crystal; symmetry; case; theory; remark; result
β-Si3N4(0001) with 6.0 NH2 and 6.0 NH per nm²; -; "C atom (in a molecule with no bond to the surface; bonded to 2 H and 2 C; one of 2 alike) of intact adsorbed BuOH, coverage 0.67 per nm²"; r²SCAN on r²SCAN+rVV10 geometries; -; "Bader charge of C (ground state) 0.02 e; Bader charge of C (with the core hole, counting its charge) -1.07 e; adsorbate's gain of Bader electrons with the core hole (which overstates the charge transfer) 0.06; range of the initial-state C 1s shifts over the like atoms (highest less lowest) 0.14 eV"
non-crystalline In-Zn oxide of metal composition In:Zn = 1:5; -; "O atom (neighbours Zn at 1.92 Å (which has 4 O), Zn at 1.95 Å (3 O), Zn at 2.04 Å (4 O), Zn at 2.08 Å (4 O); 3.32 Å from the defect) at an O vacancy (charge 0; the missing O was bonded to 1 In and 3 Zn; nearest metals Zn at 1.7 Å, In at 1.8 Å, Zn at 2.1 Å, Zn at 2.2 Å and Zn at 3.2 Å)"; r2SCAN; "not checked against measurements; a learned potential made the glass; includes a lasting rearrangement of the glass; with the core hole its sign may differ"; "initial-state O 1s binding-energy shift (relative to its element's mean in the defect-free film) 0.63 eV; initial-state O 1s binding-energy shift (relative to the same atom without the defect) 0.42 eV"
bare InP(110) surface; -; "etch step *InCl2 + Cl2(g) → *InCl2-Cl + Cl (on 1 P), where Cl is shared with In (Cl2 splitting its Cl-Cl bond; once the site has reacted with 2 Cl2), 1.47 nm² slab cell"; ωB97M-V//r²SCAN+rVV10; "not checked against measurements; the reference surface relaxed to a lower form"; reaction energy (from the separated reactants to the product) -2.80 eV
zinc-blende SiGe; -; S_Si, an ordered alloy, charge +1, spin 1/2, about Td symmetry, nucleus: Ge with 4 Si at 2.40 to 2.41 Å, 3.83 Å from the atom with the most spin, mean of 12 alike; PBEsol on HSE06 geometries; -; net spin on the atom (in its Voronoi cell) 0.010 electrons
an O vacancy with added 2 F near the interface of SiO2 on 4H-SiC(11-20); -; 0.6 Å into the amorphous SiO2 from interface 1; r2SCAN; "one site in one model; one charge is only metastable; includes a wider rearrangement of the stack; its rebonding leaves an atom further out short of a bond; the same calculation in HSE06 missed its lab check"; transition level above valence band of 4H-SiC (+1/0) -1.09 eV
SiO2 (silica); P41212, tetragonal; low-cristobalite structure, pulled along [100], all other stress components zero; r2SCAN; -; "shortest Si-O distance (among the unstrained crystal's neighbours, at the highest stress) 1.61 Å; longest Si-O distance (among the unstrained crystal's neighbours, at the highest stress) 1.83 Å"
amorphous Zr2Al2O7; -; one N2 molecule, at one cell's lowest site, centred 1.53 Å from the nearest atom of the undisturbed glass, closest contact N to O 2.24 Å; r²SCAN+rVV10; "not checked against measurements; a learned potential made the glass; bonds of the glass change; for the intact gas, which may also react with the glass"; "solution energy (from the free gas, negative if bound) 1.82 eV; zero-point correction to the solution energy 0.08 eV"
O2 adsorbed on fluorinated anatase TiO2(001), with 4.7 terminal F per nm²; -; coverage 0.78 per nm², intact; ωB97M-V//r²SCAN+rVV10; "not checked against measurements; the real surface's reconstruction is left out"; adsorption energy (negative if bound) -0.16 eV
Ge4Se3S; P-1, triclinic; Pt_i, chemically ordered alloy; HSE06; "a lower state may be missing; spin-orbit coupling matters here, and is left out; less sure for a partly filled d or f shell; a charge may not be stable; this method missed its lab check"; "transition level above valence band (+2/0) 0.27 eV; transition level below conduction band (+2/0) 1.20 eV"
Si(001)-(2×1) surface terminated with hydrogen except at the reaction site; -; band of the rock of CH3 bonded to Si (2 modes per cell) at the reacting site after the step SiH3CH3(g) → SiH3* + CH3* (at the two atoms of one dimer (bare Si and bare Ge)), 2.4 nm² per periodic cell; rev-vdW-DF2; "not checked against measurements; the product may have lower forms"; infrared intensity (per cell, field normal to the surface) 0.2 km/mol
BPSG (Si28B6P4O75 model, Si:B:P = 14:3:2); -; reaction P-O + HCl → P-Cl + H-O of one molecule with one P-O bond, at the saddle point for cleavage of one representative 1.56 Å bond between the attacked P, bound to 4 O, and the leaving O, bridging 1 P and 1 Si at 138°; r²SCAN+rVV10; the glass is a bond-switching model; "distance from the attacked P to the leaving O 1.90 Å; distance from the attacked P to the molecule's Cl 2.46 Å; distance from the molecule's Cl to the transferred H 1.78 Å; distance from the leaving O to the transferred H 1.03 Å"
non-crystalline Ga-Zn oxide of metal composition Ga:Zn = 1:2; -; O atom (bonded to 2 Ga and 1 Zn at 1.84 to 2.02 Å), quenched sample no. 6, free of defects; r2SCAN; "such values missed their lab check; a learned potential made the glass"; "quadrupole coupling C_Q of ¹⁷O 4.33 MHz; field-gradient asymmetry η 0.51"
GaP (gallium phosphide); -; Ga_P, charge 0, spin 1, about C3v symmetry, nucleus: P with 4 Ga at 2.36 Å, 7.72 Å from the atom with the most spin, mean of 6 alike; DD-PBE0 on HSE06 geometries; "the ground state is unsure; the isotropic part lacks core polarization"; "isotropic ³¹P hyperfine coupling a 8.03 MHz; axial ³¹P hyperfine coupling b (A∥ = a + 2b) 3.81 MHz"
near-interface indium vacancy at the Al2O3/In0.5Ga0.5As(001) interface with cation termination; -; in In0.5Ga0.5As, 0.3 Å from Al2O3/In0.5Ga0.5As interface 2, lower cation-terminated In0.5Ga0.5As(001) face, site coordinated by 2 As and 3 O; HSE06; "one site in one model; this method missed its lab check"; isotropic As-75 hyperfine coupling of the atom with the most spin (charge state -2) 747.9 MHz
O vacancy with added 2 H near the interface of amorphous Al2O3 on SnO(001); -; 1.1 Å from interface 1 on the amorphous Al2O3 side; HSE06+D3(BJ); "one site in one model; one charge is only metastable; this method missed its lab check"; transition level above valence band of SnO (+2/0) -0.21 eV
vacancy-compensated Ca-doped Pca2₁ HfO2, Ca on 6.25% of cation sites and vacancies on 3.12% of O sites; -; uniform switching through the tetragonal structure, (111) film, ε_biax = 0%, one quasirandom Hf30Ca2O62 cell; PBEsol; "not checked against measurements; the tetragonal structure is distorted"; "switching barrier 52.1 meV per formula unit; energy of the reversed state relative to the start, with the dopants left in place 37.8 meV per formula unit; spontaneous polarization (half the charge switched along c) 45.2 μC/cm²"
amorphous In-Ga-Zn-O (In:Ga:Zn = 5:1:6); -; O atom (neighbours Ga at 1.90 Å (which has 4 O), Zn at 2.01 Å (4 O), In at 2.08 Å (5 O), Zn at 2.18 Å (5 O)), no defects, quench #5, broadening = 1 eV, energy calibrated to expt. ZnO peak; LAK with a full core hole on r²SCAN geometries; "such values missed their lab check; a learned potential made the glass"; "onset of the O K-edge absorption (where the cross-section reaches 0.25 Mb) 532.01 eV; centroid of the O K-edge absorption (over 528 to 548 eV) 538.41 eV; peak energy of the O K-edge absorption (1st of 2 peaks) 535.0 eV; peak energy of the O K-edge absorption (2nd of 2 peaks) 540.3 eV"
bare MgO(100) surface; -; C atom (bonded to H, O and 2 C) of intact adsorbed AlMe2(OiPr), adsorbate coverage of 0.71 per nm²; HSE06 ΔSCF on r²SCAN+rVV10 geometries; its lab check passed, but had no case like this; core-level C 1s binding energy (from the vacuum level of the adsorbate-free surface, calibrated to one measured line) 290.98 eV
gas-phase ion-pair formation e⁻ + PH2(NMe2) → PH2⁻ + NMe2⁺ (rearranged) + e⁻; -; -; r²SCAN-D4//ωB97X-D3(BJ); not checked against measurements; thermochemical threshold energy at 0 K 7.34 eV
rutile TiO2 with 1 C for Ti in 16 formula units; -; stress-free, space group Cm; PBEsol; not checked against measurements; "lowest zone-center optical phonon (48-atom cell, no LO-TO splitting) 33 cm-1; highest zone-center optical phonon (48-atom cell, no LO-TO splitting) 1391 cm-1"
a free-standing (100) film of 6 cation layers cut from polar orthorhombic (Pca21) Hf0.5Zr0.5O2; -; polar axis c, Hf and Zr in alternate planes, 1×2 cell, bare, doped with 1 Ca for Hf and 1 O vacancy per 51 Å² cell, dopants in the second cation layer at the face with the lower vacuum level before doping; r²SCAN+rVV10; "not checked against measurements; includes a move of the O vacancy to the surface; the k-mesh can miss a band edge"; "ionisation energy (face with the higher vacuum level before doping) 7.59 eV; ionisation energy (face with the lower vacuum level before doping) 7.28 eV; electron affinity (face with the higher vacuum level before doping) 3.43 eV; electron affinity (face with the lower vacuum level before doping) 3.13 eV; computed band gap (counting any surface states) 4.16 eV"
4H-silicon carbide; -; (Sc_Si–O_i) defect complex, 4H host, defect with charge 0 and Cs point-group symmetry; PBEsol at r²SCAN's lattice; -; bond length O-C (at the defect) 1.368 Å
amorphous In-Ga-Zn-O (In:Ga:Zn = 1:4:1); -; "O atom (bonded to 1 In and 2 Ga; 3.92 Å from the defect) at an O vacancy holding one H (charge +1; as H on metal; the missing O was bonded to 1 In and 3 Ga; nearest metals Ga at 1.9 Å, Ga at 2.1 Å, Ga at 2.5 Å, In at 2.5 Å and Ga at 3.2 Å)"; HSE06 on r²SCAN geometries; "such values missed their lab check; a learned potential made the glass"; quadrupole coupling C_Q of ¹⁷O 4.23 MHz
Ir (iridium); Fm-3m, cubic; randomly distributed Ta_Ir substitutional defects, c = 12.0/100 per lattice site; PBEsol; -; "shortest distance from Ta to the nearest Ta 2.75 Å; shortest distance from Ta to the nearest Ir 2.60 Å; shortest distance from Ir to the nearest Ir 2.64 Å"